DFT results

* rhombohedral SnGe<sub>3</sub>Si<sub>10</sub> [R3m, #160], neutral antisite Sn on the Si sublattice (Sn<sub>Si</sub>) (site 9 of 10), 42 atoms/cell: HSE06 density of states within about 0.4 eV of the Fermi energy 0.048 states/eV per atom
* rhombohedral Ca<sub>2</sub>RuZn<sub>3</sub> [R-3m, #166], neutral H interstitial defect (H<sub>i</sub>), 24 atoms/cell: r2SCAN+D3(BJ)-ATM density of states within about 0.4 eV of the Fermi energy 0.454 states/eV per atom
* HfSSe, neutral antisite Se on the Hf sublattice (Se<sub>Hf</sub>) (next to 2 S and 4 Se) in a sheet, 36 atoms/cell: r²SCAN distance between the outermost atomic planes 3.205 Å, average outward displacement of the defect's nearest neighbors -0.037 Å, max. displacement of host atoms 0.042 Å
* Y2MnAsO8 [I-4m2], (100) surface, 7.1 Å film: optPBE-vdW (remark: doubtful: it includes the strain energy of another functional's geometry) E<sub>surf</sub> 0.69 J m⁻²
* tetragonal CsMg<sub>4</sub>PAs<sub>2</sub> [P4/mmm, #123], neutral interstitial Cs (Cs<sub>i</sub>), 32-atom supercell, referenced to the pure elements: HSE06 (remark: doubtful: it includes the strain energy of another functional's geometry) ΔE<sub>f</sub> 3.67 eV
* CrB-type MnB, (100) facet, film thickness 5.8 Å: r²SCAN density of states within about 0.2 eV of the Fermi energy 0.470 states/eV per atom, spin polarization near the Fermi level -32.52 %, largest on-site spin moment 3.503 μ_B
* tetragonal Au<sub>9</sub>CuIn<sub>2</sub> [P4/mmm, #123], Ni atom occupying an Au lattice site (Ni<sub>Au</sub>) (site 3 of 4), 1/18 substitution: PBEsol density of states within about 0.4 eV of the Fermi energy 0.354 states/eV per atom
* orthorhombic LaTiO<sub>3</sub>: PBEsol+DMFT largest local d moment surviving at long times in the paramagnet 0.433 μ_B, maximum short-time (τ = 0) d-shell moment 1.350 μ_B
* rhombohedral In<sub>3</sub>AlP<sub>3</sub>As [R3m, #160], Se atom occupying an As lattice site (Se<sub>As</sub>) (next to 4 In), 1/6 substitution: PET-MAD-S 1.6+D3(BJ) (machine-learned potential) ΔE<sub>sub</sub> -0.52 eV
* orthorhombic Pt<sub>5</sub>PdZn<sub>2</sub> [Pbam, #55]: r²SCAN lattice parameter a 5.504 Å, b-axis length 11.01 Å, lattice constant c 3.892 Å
* tetragonal Ta<sub>4</sub>Ru<sub>3</sub>Al [P4/mmm, #123], (110) facet, film thickness 4.2 Å: HSEsol (remark: doubtful: it includes the strain energy of another functional's geometry) E<sub>surf</sub> 2.49 J m⁻²
* tetragonal LaPd<sub>6</sub>Bi [P4/mmm, #123], Au atom occupying a Pd lattice site (Au<sub>Pd</sub>) (next to 4 La and 8 Pd), 1/24 substitution: r²SCAN ΔE<sub>sub</sub> 0.17 eV